First-principles data

compound & method & remark & result \\
\hline
tetragonal AlInP$_{2}$(100) [zincblende (110)] covered by cubic CdS(110) & r2SCAN+rVV10 & - & W$_{sep}$ 1.77 J/m²; shortest interfacial contact distance 2.31 angstrom; interfacial dipole step Δ$_{dip}$ -0.21 eV \\
cubic LaAlO$_{3}$(110) covered by rhombohedral CaCO$_{3}$(21-34) & r2SCAN+rVV10 & - & W$_{sep}$ 1.08 J/m²; shortest interfacial contact distance 2.11 angstrom; interface dipole (ID) -0.21 eV \\
Cr(110)/CrB-type YSi(010) interface & r2SCAN+rVV10 & - & W$_{sep}$ 2.60 J/m²; W$_{adh}$ (upper limit 2 × metal surface energy) 2.60 J/m²; wetting angle 100 °; interfacial distance 2.44 angstrom \\
rhombohedral KLaS$_{2}$(0001) covered by cubic BN(111)B & r2SCAN+rVV10 & - & W$_{sep}$ 0.61 J/m²; shortest interfacial contact distance 1.99 angstrom; interface dipole (ID) 3.98 eV \\
Pm-3m LaAlO3(110) on P2/c InNbO4(110) & r2SCAN+rVV10 & - & W$_{sep}$ 1.54 J/m²; shortest interfacial contact distance 2.14 angstrom; interface dipole (ID) -0.85 eV \\
C2/m CuAl(001) on P-4m2 InGaAs2(100) [zincblende (110)] & r2SCAN+rVV10 & this method failed a lab check: work of separation & W$_{sep}$ 1.72 J/m² \\
β-NaN$_{3}$(01-12) covered by body-centered tetragonal In(101) & r2SCAN+rVV10 & this method failed a lab check: work of separation & W$_{sep}$ 0.26 J/m² \\
Cd(0001) on Ta-ended TaN(0001) (ε-TaN structure) & r2SCAN+rVV10 & - & W$_{sep}$ 3.31 J/m²; W$_{adh}$ (upper limit 2 × metal surface energy) 0.92 J/m²; wetting angle 0 °; interfacial distance 2.24 angstrom \\